First-principles data

## 1T-SnSe₂ (P3̄m1)
PBEsol+D3(BJ) results
median energy of the optical transitions: 2.884 eV

## potassium calcium antimonide KCaSb (P4/nmm)
HSE06+BSE results
median energy of the optical transitions: 3.279 eV

## barium gold aluminum oxide Ba₂AuAlO₄ (P4/mmm)
SCAN results
median energy of the optical transitions: 7.781 eV

## GaSb₂O₄Br (P4/mmm), lattice fixed to that of InSb₂O₄Br
HSE06+BSE results
median energy of the optical transitions: 5.362 eV

## 2H delafossite YCuO₂
PBEsol results
median energy of the optical transitions: 6.098 eV

## Be4TeO3 (Amm2)
r2SCAN results
median energy of the optical transitions: 6.720 eV

## sodium gallium oxide NaGaO₂ (R3̄m)
B3LYP results
median energy of the optical transitions: 9.547 eV

## YSeCl (F4̄3m)
AM05 results
median energy of the optical transitions: 5.288 eV

## Pb₆SiO₈ (F4̄3m)
MS1 results
median energy of the optical transitions: 5.483 eV

## Sn₆SiO₈ (F4̄3m)
PBEsol results
median energy of the optical transitions: 4.660 eV
Poisson's ratio (Hill average): 0.286
longitudinal speed of sound in a polycrystal: 3.668 km/s
transverse speed of sound in a polycrystal: 2.007 km/s
elastic Debye temperature: 253.6 K

## SrMgAlNbO₆ (F4̄3m)
mBJ results
median energy of the optical transitions: 9.753 eV

## strontium magnesium antimonide SrMg₂Sb₂ (I4/mmm)
SCAN results
median energy of the optical transitions: 3.311 eV

## NaBC (P6₃/mmc)
LDA results
median energy of the optical transitions: 3.092 eV

## scandium copper oxide ScCuO₂ (C2/m)
PBEsol results
remark: doubtful: it relaxed to a cell whose proportions differ from the given one's by over 8%
median energy of the optical transitions: 5.212 eV

## LiCa₂NS (P4/mmm)
r2SCAN results
median energy of the optical transitions: 5.820 eV

## lithium gold oxide LiAuO₂ (C2/m)
r2SCAN results
median energy of the optical transitions: 5.478 eV